Computed values

r2SCAN+rVV10 predicts that I4/mmm BaO2(110) on R-3m MgB9N(10-11) has a W_sep of 1.64 J/m2, a closest atomic contact across the interface of 1.33 Å and an interface dipole of -1.80 eV.
r2SCAN+rVV10 with HSE06 band edges gives TiO2(112) [I41/amd]/InGaP2(112) [P-4m2] [zincblende (110)] a ΔEv (TiO2 relative to InGaP2) of -2.40 eV and a ΔEc (TiO2 relative to InGaP2) of -0.59 eV.